AuPd₂Y₇ in Cmc2₁, orthorhombic | BEEF-vdW | net magnetization: 0.28 Bohr magnetons per atom
SnGe₈S₁₂ in P312, trigonal | r²SCAN | net magnetization: 0.00 Bohr magnetons per atom
ZnAgLiGeO₄ in Pc, monoclinic | r²SCAN | net magnetization: 0.00 Bohr magnetons per atom
Fe₄PaP₁₂ in Im3̄, cubic | r²SCAN | net magnetization: 0.06 Bohr magnetons per atom